Crystal & Symmetry & Case & Functional & Result \\
\hline
VS & Pnma & -1.6% biaxial strain in the (010) plane & DFT (r2SCAN) & distance from sulfur to the furthest atom in its first coordination sphere 2.477 angstrom; ε$_⊥$ (normal to the (010) plane) 1.385 % \\
PbCdSn4S6 & P2/m & at 2 GPa & DFT (r2SCAN) & distance from sulfur to the furthest atom in its first coordination sphere 3.005 angstrom; (V − V$_0$)/V$_0$ -3.261 % \\
C12H24N2S2 & P-1 & at 1.5 GPa & r2SCAN+D3(BJ) & distance from sulfur to the furthest atom in its first coordination sphere 1.668 angstrom; (V − V$_0$)/V$_0$ -9.196 % \\
SbS2 & C2/m & +1.5% biaxial strain in the (001) plane & r2SCAN+D3(BJ) & distance from sulfur to the furthest atom in its first coordination sphere 2.755 angstrom; ε$_⊥$ (normal to the (001) plane) -1.943 % \\
PdS$_2$ & Pnnm, orthorhombic & (100)-plane biaxial strain: +1.2% & DFT (r2SCAN) & distance from sulfur to the furthest atom in its first coordination sphere 2.023 angstrom; ε$_⊥$ (normal to the (100) plane) -1.371 % \\
C$_{18}$H$_{10}$S$_4$ & P$\bar{1}$, triclinic & under 4 GPa pressure & r2SCAN+D3(BJ) & distance from sulfur to the furthest atom in its first coordination sphere 1.747 angstrom; (V − V$_0$)/V$_0$ -17.43 % \\
C$_6$H$_4$S$_4$ & P$\bar{1}$, triclinic & under 1.5 GPa pressure & HSE06+D3 & distance from sulfur to the furthest atom in its first coordination sphere 1.744 angstrom; (V − V$_0$)/V$_0$ -11.14 % \\
S & P21/c & +2% biaxial strain in the (010) plane & r2SCAN+D3(BJ) & distance from sulfur to the furthest atom in its first coordination sphere 2.202 angstrom \\
PdS$_6$Br$_2$ & P$\bar{1}$, triclinic & uniaxial strain ε = -1% along [001] & r2SCAN+rVV10 & distance from sulfur to the furthest atom in its first coordination sphere 2.296 angstrom; ⟨ε$_⊥$⟩ 0.416 % \\
Li$_2$HgGeS$_2$Se$_2$ & Fmm2, orthorhombic & (001)-plane biaxial strain: -1% & hybrid DFT (HSE06) & distance from sulfur to the furthest atom in its first coordination sphere 2.604 angstrom; ε$_⊥$ (normal to the (001) plane) 1.212 % \\
Pb$_5$S$_2$Se$_2$Te & C2/m, monoclinic & uniaxial strain ε = -0.75% along [010] & hybrid DFT (HSE06) & distance from sulfur to the furthest atom in its first coordination sphere 3.108 angstrom; ⟨ε$_⊥$⟩ 0.057 % \\
Te$_2$O$_2$SeS & Pm, monoclinic & (001)-plane biaxial strain: -2% & HSE06+D3 & distance from sulfur to the furthest atom in its first coordination sphere 2.474 angstrom \\
Cs$_4$Tl$_4$Te$_4$SeS & P$\bar{1}$, triclinic & (001)-plane biaxial strain: -2.25% & DFT (r2SCAN) & distance from sulfur to the furthest atom in its first coordination sphere 2.629 angstrom; ε$_⊥$ (normal to the (001) plane) 2.305 % \\
C$_6$Al$_2$Cl$_{10}$N$_2$S$_4$ & P$\bar{1}$, triclinic & uniaxial strain ε = +1% along [001] & HSE06+D3 & distance from sulfur to the furthest atom in its first coordination sphere 1.703 angstrom \\
TaNb$_2$MoS$_8$ & Pmm2, orthorhombic & - & r2SCAN+D3(BJ) & distance from sulfur to the furthest atom in its first coordination sphere 2.476 angstrom \\
BaCu$_2$TiS$_4$ & I222, orthorhombic & under 3 GPa pressure & hybrid DFT (HSE06) & distance from sulfur to the furthest atom in its first coordination sphere 2.252 angstrom; (V − V$_0$)/V$_0$ -7.576 % \\